First-principles data

| compound | symmetry | case | method | remark | result |
|---|---|---|---|---|---|
| bare Mo(110) | - | reaction MoCl5 → MoCl4* + Cl* at a full inhibitor layer of methanesulfonic acid (bound by MeSO3H → CH3SO3* + ½ H2; 5.9 per nm²), 1.54 nm² cell, gas at 10 Pa | transition-state theory on r2SCAN+rVV10 | not checked against measurements; each molecule is taken to wait as the bound ion; the adsorbed precursor is ionized, so this holds only at about one per cell; the inhibitors move aside, over an unknown barrier; the product can fall back, so it assumes a further step that takes 1 s; with estimated vibrations | log10 of the net rate per site in s⁻¹, ignoring competing reactions (250 °C) -15.8; log10 of the net rate per site in s⁻¹, ignoring competing reactions (400 °C) -14.8; log10 of the net rate per site in s⁻¹, ignoring competing reactions (550 °C) -14.7 |
| clean Cu(111) | - | Si atom (bonded to H and 3 N) of intact adsorbed SiH(NMe2)3, adsorption density 1.14 nm⁻² | PBEsol ΔSCF on r2SCAN+rVV10 geometries | not checked against measurements | core-level Si 2p3/2 binding-energy shift (relative to Si bonded to H and 3 N in gaseous SiH(NMe2)3, after adding the adsorbate-free surface's work function) -0.13 eV |
| cubic boron arsenide | F-43m | interstitial Ni atom, 1 × 10²⁰ neutral defects per cubic centimeter | r2SCAN + T-matrix and Boltzmann transport | this method missed its lab check; rough, as an atom is too loosely held to be harmonic | mean phonon-defect scattering rate (1.5 THz) 150 ns⁻¹; mean phonon-defect scattering rate (2 THz) 21 ns⁻¹; mean phonon-defect scattering rate (3 THz) 8.3 ns⁻¹; mean phonon-defect scattering rate (4 THz) 14 ns⁻¹; mean phonon-defect scattering rate (6 THz) 29 ns⁻¹; mean phonon-defect scattering rate (8 THz) 25 ns⁻¹ |
| amorphous SiO$_{2}$ with 4.1 Si-CH$_{3}$ groups/nm² | - | C atom (in C5H10O2; bonded to 3 H and C; one of 3 alike) of reacted tBuCOOH (turned into C6H13O2 (with CH3 from the slab, on Si)), adsorption density 0.69 nm⁻² | HSE06 ΔSCF on r2SCAN+rVV10 geometries | not checked against measurements; one small patch, and a learned potential made the glass; other products may be lower | core-level C 1s binding-energy shift (relative to C bonded to 3 H and C in gaseous tBuCOOH) -1.25 eV |
| Ta | Im-3m | dissolved Si | r²SCAN | this method missed its lab check on differences between solutes | equilibrium activation energy of diffusion by vacancies, from its most stable site 3.52 eV |
| non-crystalline In–Ga–Zn oxide with [In]:[Ga]:[Zn] = 2:1:1 | - | O atom (bonded to 2 In, 1 Ga and 1 Zn; to 3 In and 1 Ga without the defect; 2.55 Å from the defect) at interstitial H (charge -1; as H on metal; nearest metals Zn at 1.6 Å, Zn at 1.7 Å, In at 2.6 Å, Ga at 2.9 Å and Zn at 3.2 Å) | LAK on r2SCAN geometries | such values missed their lab check; a learned potential made the glass; usually not the lowest form at this charge; includes a lasting rearrangement of the glass; the sign means little, as η is near 1 | quadrupole coupling C_Q of ¹⁷O -1.55 MHz |
| O vacancy with added H near the amorphous Al$_{2}$O$_{3}$/amorphous InGa$_{3}$Zn$_{2}$O$_{8}$ interface | - | 0.7 Å into the a-Al$_{2}$O$_{3}$ from interface 1 | HSE | one site in one model; a lower structure may be missing; the passivant doesn't stay bonded at the defect; binding against interstitial H probably comes from the glass's unlike sites, not an attraction; includes a wider rearrangement of the stack; not checked against measurements | binding energy (positive if bound) relative to interstitial H 4.1 Å into the amorphous Al2O3 (Fermi level at mid-gap of amorphous InGa3Zn2O8) 0.72 eV |
| gaseous nitrous oxide (N2O) | - | O atom (bonded to N), isolated-molecule calculation | HSE06 ΔSCF on r2SCAN+rVV10 geometries | - | core-level O 1s binding energy (from the vacuum level, calibrated to one measured line) 541.68 eV; core-level O 1s binding-energy shift (relative to O bonded to 2 H in gaseous H2O) 1.78 eV |
| initially clean Si(100)-p(2×2) with buckled dimers after adsorption of 1.7 F atoms per nm² | - | removal of one surface atom as SiF(g), surface area of 1.18 nm² per cell | RPBE//r2SCAN+rVV10 | not checked against measurements; an upper bound | removal energy (at the easiest site found, with any ligands taken from the surface) 5.00 eV |
| a-InZnO (In:Zn = 5:1) | - | Zn atom (bonded to 4 O; to 5 O without the defect; 2.44 Å from the defect) at an O vacancy (charge 0; the missing O was bonded to 3 In and 1 Zn; nearest metals In at 1.8 Å, Zn at 2.4 Å, In at 2.6 Å, In at 2.7 Å and In at 3.0 Å) | r²SCAN | such values missed their lab check; a learned potential made the glass; it may ionize in a larger cell | quadrupole coupling C_Q of ⁶⁷Zn 35.8 MHz; field-gradient asymmetry η 0.57 |
| aqueous equilibrium [FeCl4]⁻ + Cl⁻ + H2O ⇌ [FeCl5(H2O)]²⁻ | - | - | ωB97M-V/SMD//B3LYP-D4 with 12 explicit outer waters | this method missed its lab check; the method's mean absolute error on like measurements is 1.8 log units | log10 of the binding constant at 25 °C -1.9; standard Gibbs energy of reaction at 25 °C 10.8 kJ/mol |
| an N vacancy near the interface of SiO2 on GaN(1-100) | - | 1.8 Å into the GaN from interface 2, at a site bonded to 4 Ga | TASK | one site in one model; shallow levels aren't counted; the defect moves or rebonds away from this site; a charge may be bound only by the small cell | stable charge with the Fermi level at the VBM of GaN 2 e; stable charge with the Fermi level at the CBM of GaN 1 e |
| [Fe(CH$_{3}$S)(H$_{2}$O)$_{5}$]²⁺(aq) | - | octahedral, sextet, ligand bound by 1 thiol S; ligand, in any protonation state: methanethiolate | B3LYP-D4/C-PCM with 12 explicit outer waters | a ligand is largely a radical, so the oxidation state is only formal | mean bond length from Fe to the ligand's thiol S 2.327 Å; mean bond length from Fe to water 2.108 Å; number of hydrogen bonds donated to the outer waters 10; number of hydrogen bonds accepted from the outer waters 3 |
| CH3C(O)CHC(CH2)O adsorbed on Ni(111) | - | - | rev-vdW-DF2 | - | shortest bond from adsorbate C to surface Ni 2.01 Å; shortest bond from adsorbate O to surface Ni 1.94 Å; longest C-C bond length within the adsorbate 1.51 Å; longest C-O bond length within the adsorbate 1.36 Å |
| reaction cyclo[C(CCH)CCHCHCH]* → cyclo[C(C)CCHCHCH]* + CH* on Ni/Si-terminated NiSi(111) | - | - | harmonic transition-state theory on optB88-vdW//rev-vdW-DF2 | the same calculation in rev-vdW-DF2 missed its lab check on barriers; the surface itself rearranges; a much lower path may exist | log10 of the backward rate constant in s⁻¹ (300 °C, per site at unit coverages) 0.1 |
| Cu on the Sc site at the Σ11 (113)[1-10] symmetric tilt grain boundary in L1_2 Al$_{3}$Sc | - | most compressed Sc substitutional site, solute coverage 1/1.11 nm⁻² | r²SCAN | not checked against measurements | segregation energy from a substitutional site in bulk Al3Sc (negative if bound) 0.02 eV |